First-principles data

Q: What does r2SCAN+SOC give for monoclinic I$_{3}$KRbTl (#15) (remark: doubtful: it includes the strain energy of another functional's geometry)?
A: The excess enthalpy over a mechanical mixture of Immm K$_{2}$TlI$_{3}$ and Immm Rb$_{2}$TlI$_{3}$ is 1.118 meV atom⁻¹.